orthorhombic In<sub>2</sub>Ca<sub>2</sub>SrN<sub>4</sub> (Cmmm, no. 65) | r2SCAN meta-GGA | largest atomic moment 0.34 μB | magnetisation 0.00 T | lead of parallel spins over the best other order -5 meV per magnetic atom
tetragonal AlAgCrWVTa (P4/nmm, no. 129) | r2SCAN meta-GGA (remark: the magnetic order is undecided) | largest atomic moment 1.57 μB | magnetisation 0.00 T | size of the spin polarisation at Fermi level 0.00 % | lead of parallel spins over the best other order -59 meV per magnetic atom
tetragonal AlMn<sub>2</sub>Sc (I4/mmm, no. 139) | r2SCAN meta-GGA | largest atomic moment 3.67 μB | magnetisation 0.00 T | size of the spin polarisation at Fermi level 0.00 % | lead of parallel spins over the best other order -96 meV per magnetic atom
orthorhombic Cu<sub>2</sub>Eu<sub>3</sub>Se<sub>4</sub> (Pnnm, no. 58) | r2SCAN meta-GGA | largest atomic moment 6.84 μB | magnetisation 1.09 T | lead of parallel spins over the best other order 7 meV per magnetic atom
triclinic CrZnO<sub>3</sub> (P-1, no. 2) | r²SCAN+U | largest atomic moment 1.70 μB | magnetisation 0.47 T | lead of parallel spins over the best other order 13 meV per magnetic atom
monoclinic V<sub>3</sub>CsSe<sub>2</sub>S (P2<sub>1</sub>/m, no. 11) | r²SCAN+D4 | largest atomic moment 1.44 μB | magnetisation 0.00 T | size of the spin polarisation at Fermi level 0.00 %
cubic Os<sub>2</sub>Sc<sub>2</sub>SrBa<sub>3</sub>O<sub>12</sub> (Pn-3m, no. 224) | r2SCAN meta-GGA | largest atomic moment 1.30 μB | magnetisation 0.00 T | lead of parallel spins over the best other order -92 meV per magnetic atom
Sc6Si (P-1) | r2SCAN meta-GGA (remark: the magnetic order is undecided) | largest atomic moment 0.45 μB | magnetisation 0.07 T | size of the spin polarisation at Fermi level 2 % | lead of parallel spins over the best other order 0.0 meV per magnetic atom
CrGeO3(OH) (Cc) | r2SCAN meta-GGA | largest atomic moment 2.33 μB | magnetisation 0.00 T | lead of parallel spins over the best other order -11 meV per magnetic atom
monoclinic TiMnCaN<sub>3</sub> (C2/m, no. 12) | r²SCAN+rVV10 | largest atomic moment 2.88 μB | magnetisation 0.00 T | lead of parallel spins over the best other order -217 meV per magnetic atom
orthorhombic Ir<sub>5</sub>Fe (Cmmm, no. 65) | r2SCAN meta-GGA | largest atomic moment 3.19 μB | magnetisation 0.00 T | size of the spin polarisation at Fermi level 0.00 % | lead of parallel spins over the best other order -102 meV per magnetic atom
Cr2IrSe5 (Pnma) | r²SCAN+rVV10 | largest atomic moment 2.88 μB | magnetisation 0.00 T | lead of parallel spins over the best other order -15 meV per magnetic atom
hexagonal CoNiMgCuSe<sub>4</sub> (P6<sub>3</sub>/mmc, no. 194) | r²SCAN+rVV10 | largest atomic moment 1.06 μB | magnetisation 0.00 T | size of the spin polarisation at Fermi level 0.00 % | lead of parallel spins over the best other order -53 meV per magnetic atom
orthorhombic MoLu<sub>2</sub>O<sub>5</sub> (Pnma, no. 62) | r2SCAN meta-GGA | largest atomic moment 0.83 μB | magnetisation 0.00 T | lead of parallel spins over the best other order -35 meV per magnetic atom
SrLaFe2HO5 (P4/mmm) | r²SCAN+U | largest atomic moment 3.71 μB | magnetisation 0.00 T | lead of parallel spins over the best other order -388 meV per magnetic atom
cubic Y<sub>7</sub>Ge (Fm-3m, no. 225) | r2SCAN meta-GGA | largest atomic moment 0.10 μB | magnetisation 0.04 T | size of the spin polarisation at Fermi level 55 %
hexagonal Ni<sub>2</sub>ZnGeO<sub>5</sub> (P6<sub>3</sub>/mmc, no. 194) | r²SCAN+U | largest atomic moment 1.70 μB | magnetisation 0.00 T | lead of parallel spins over the best other order -3 meV per magnetic atom
Fe3CrMo2O12 (P-1) | r²SCAN+U | largest atomic moment 3.89 μB | magnetisation 0.00 T | lead of parallel spins over the best other order -149 meV per magnetic atom
Fe2WO6 (P-31m) | r2SCAN meta-GGA | largest atomic moment 3.85 μB | magnetisation 0.00 T | lead of parallel spins over the best other order -55 meV per magnetic atom
Ga2V3S6 (P-3m1) | r2SCAN meta-GGA | largest atomic moment 2.26 μB | magnetisation 0.00 T | lead of parallel spins over the best other order -236 meV per magnetic atom
cubic ZnCo<sub>2</sub>Zr (Fm-3m, no. 225) | r2SCAN meta-GGA | largest atomic moment 1.30 μB | magnetisation 0.00 T | size of the spin polarisation at Fermi level 0.00 % | lead of parallel spins over the best other order -106 meV per magnetic atom
monoclinic CoTe (cobalt(II) telluride) (C2/m, no. 12) | r2SCAN meta-GGA | largest atomic moment 1.66 μB | magnetisation 0.00 T | size of the spin polarisation at Fermi level 0.00 %
trigonal SnHfCo<sub>2</sub>O<sub>6</sub> (P3, no. 143) | r²SCAN+U+rVV10 | largest atomic moment 2.57 μB | magnetisation 0.00 T | lead of parallel spins over the best other order -16 meV per magnetic atom
rhombohedral VCuF<sub>3</sub> (R-3c, no. 167) | r²SCAN+U | largest atomic moment 2.28 μB | magnetisation 0.00 T | lead of parallel spins over the best other order -2 meV per magnetic atom
tetragonal ZrSc<sub>2</sub>Y<sub>2</sub>P<sub>3</sub> (P4/nmm, no. 129) | r²SCAN+rVV10 | largest atomic moment 0.62 μB | magnetisation 0.00 T | size of the spin polarisation at Fermi level 0.00 %
trigonal Fe<sub>3</sub>H<sub>2</sub> (P-31c, no. 163) | r2SCAN meta-GGA | largest atomic moment 2.54 μB | magnetisation 2.33 T | size of the spin polarisation at Fermi level 54 % | lead of parallel spins over the best other order 15 meV per magnetic atom
monoclinic La<sub>2</sub>CuSe<sub>4</sub>O<sub>12</sub> (P2<sub>1</sub>/c, no. 14) | r²SCAN+U | largest atomic moment 0.70 μB | magnetisation 0.00 T | lead of parallel spins over the best other order -1 meV per magnetic atom
NiGaF5 (I-42d) | r²SCAN+U | largest atomic moment 1.75 μB | magnetisation 0.00 T | lead of parallel spins over the best other order -8 meV per magnetic atom
Cs4Mn3(AsF6)F9 (P4/nmm) | r²SCAN+U | largest atomic moment 4.28 μB | magnetisation 0.00 T | lead of parallel spins over the best other order -18 meV per magnetic atom
hexagonal HfFeMnN<sub>3</sub> (P6<sub>3</sub>mc, no. 186) | r2SCAN meta-GGA | largest atomic moment 3.52 μB | magnetisation 0.00 T
cubic Os<sub>2</sub>FeTi (Fm-3m, no. 225) | r2SCAN meta-GGA | largest atomic moment 3.27 μB | magnetisation 0.84 T | size of the spin polarisation at Fermi level 87 % | lead of parallel spins over the best other order 11 meV per magnetic atom
orthorhombic GaPt<sub>2</sub>Co<sub>4</sub>Fe (Amm2, no. 38) | r2SCAN meta-GGA | largest atomic moment 3.16 μB | magnetisation 1.22 T | size of the spin polarisation at Fermi level 70 % | lead of parallel spins over the best other order 22 meV per magnetic atom